Computed values

Within r2SCAN ΔSCF on r2SCAN+rVV10 geometries, an F atom (bonded to Ti; one of 4 alike) of intact adsorbed TiF4 on α-cristobalite SiO2(101) with 2.4 OSiMe3 and 2.4 OH per nm² (coverage 0.61 per nm²) (remark: its lab check passed, but had no case like this; one of several forms of this termination) is found to have a F 1s core ionization energy (relative to the vacuum level of the surface with no adsorbate, calibrated using one experimental peak) of 690.52 eV.

Within HSE06 on r2SCAN+rVV10 geometries, Se-substituted polar orthorhombic Hf0.5Zr0.5O2 (Pca2_1) with Se on 3.12% of the anion sites (no applied stress, one quasirandom Hf16Zr16O62Se2 supercell, lowest-energy route found for polarity inversion of 32 f.u., path unconstrained) (remark: not checked against measurements; the path passes a structure below both polar states) is found to have a barrier height for polarization switching of 26.7 meV per formula unit.